1. W$_{2}$Br$_{8}$S$_{2}$ (solid), molecular crystal in the P21/c structure, primitive cell of 2 formula units: r2SCAN+rVV10//rev-vdW-DF2 (remark: the same calculation in rev-vdW-DF2 missed its lab check on differences between like compounds; melting and decomposition are ignored; the crystal's vibrations may need more k-points) log10 of the vapor pressure in Pa (25 °C) -1.6, log10 of the vapor pressure in Pa (75 °C) 0.8, log10 of the vapor pressure in Pa (125 °C) 2.5, log10 of the vapor pressure in Pa (175 °C) 3.9, sublimation temperature at a vapor pressure of 1 Torr 386 K